Calculated properties

crystal, symmetry, theory, result, experimental value
tetragonal CaTiO3 perovskite, -, DFT-r2SCAN, density 4.04 g/cm³; energy above competing phases 18 meV/atom; cohesive energy 6.49 eV/atom, CaTiO3 (Pnma): density = 4.1 g/cm³ (293 K)
Ca3ZnGe3, "Imm2, no. 44", DFT-r2SCAN, formation energy -0.66 eV per atom, -